First-principles data

| Crystal | Method | Electron barrier from the first layer into the second [eV] | Hole barrier from the first layer into the second [eV] | Computed first layer's gap [eV] | Computed second layer's gap [eV] |
|---|---|---|---|---|---|
| AlAs₁₋ₓSbₓ (x = 0.75)/GaAs₁₋ₓSbₓ (x = 0.5625) on GaSb(001) | HSE06 + SOC | -0.686 | -0.461 | 1.380 | 0.234 |